Relaxed structures from a DFT study of the aqueous cleavage of the Si-O bond of SiF3-OSiH3 (a cluster model of SiO2) by H2PO4⁻; 3 further explicit waters

They can include metastable forms and fragments. Learned potentials proposed many of the starting structures.

An intermediate (3 F, 11 H, 8 O, 1 P and 2 Si atoms, charge -1, singlet), relaxed in B3LYP-D4 in a continuum of water:
25
pbc="F F F"
F -1.37 -2.219 0.14
Si -0.107 -1.235 0.59
F -0.078 -1.861 2.14
F 1.096 -2.317 0.089
O -1.33 0.06 1.199
Si -1.225 1.095 2.541
O -0.132 -0.447 -0.952
P 0.436 0.826 -1.676
O 1.471 1.461 -0.752
O -0.688 1.714 -2.13
O 1.152 0.256 -2.983
O -2.797 0.938 -0.661
O 1.204 -0.037 1.181
O 2.606 -1.835 -2.182
H -2.618 1.514 2.812
H -0.659 0.343 3.672
H -0.4 2.273 2.203
H -3.343 1.691 -0.386
H 1.467 0.665 0.432
H -2.099 1.311 -1.273
H -1.978 0.397 0.445
H 2.003 -0.435 1.563
H 1.773 -0.499 -2.763
H 3.501 -1.605 -1.886
H 2.116 -2.051 -1.361
